a-InGaZnO4 cooled at a rate of 270 × 10¹² K/s, O atom (neighbours Zn at 1.96 Å (which has 4 O), Zn at 1.99 Å (5 O), In at 2.08 Å (4 O), Zn at 2.16 Å (4 O); 3.14 Å from the defect) at an O vacancy holding one H (charge +1; as H on metal; the missing O was bonded to 2 In and 1 Ga; nearest metals Ga at 1.5 Å, In at 2.2 Å, In at 2.7 Å, Ga at 3.5 Å and Ga at 3.6 Å) | r2SCAN (remark: such values missed their lab check; a learned potential made the glass) | C_Q (e²qQ/h) of ¹⁷O: -3.25 MHz | EFG asymmetry parameter η: 0.65